First-principles data

formula	space group	method	nearest neighbours (O–H) [Å]	nearest neighbours (C–H) [Å]	nearest neighbours (N–N) [Å]	nearest neighbours (C–N) [Å]	nearest neighbours (C–C) [Å]	nearest neighbours (Zn–N) [Å]
C18H16N14O2Zn	P-1	r²SCAN+rVV10	0.98	1.08	1.30	1.31	1.38	2.10